DFT results

When N on Si's site near the interface of SiO2 on Si(001) (model 2) (a-SiO2 side of interface 1, d = 0.8 Å) is calculated with HISS (remark: one site in one model; one charge is only metastable; includes a wider rearrangement of the stack; its rebonding leaves an atom further out short of a bond; its depth differs with its charge; the same calculation in HSE06 missed its lab check), the ε(+1/0) − E_VBM, Si is 2.04 eV.